[r2SCAN] rubidium erbium oxide RbErO₂ in R3̄m, Zr incorporated on the Er sublattice, 1 out of 7: net spin moment of the cell = 17 μB, largest spin moment on one atom = 2.774 μB
[r2SCAN] 3C-AlN, Li incorporated on the Al sublattice, 1 out of 27: net spin moment of the cell = 2 μB, largest spin moment on one atom = 0.322 μB
[PBEsol+SOC] strontium platinum oxide SrPtO₃ in Cmcm, neutral vacant Pt site, 30-atom simulation cell (remark: doubtful: the moment doesn't fit the electron count, so bands are partly filled on this k-mesh): net spin moment of the cell = 1.619 μB, largest spin moment on one atom = 0.290 μB, largest orbital moment on one atom, in size = 0.010 μB
[r2SCAN] CsClF₂ in C2/m, Se incorporated on the Cl sublattice, 1 out of 8: net spin moment of the cell = 1 μB, largest spin moment on one atom = 0.347 μB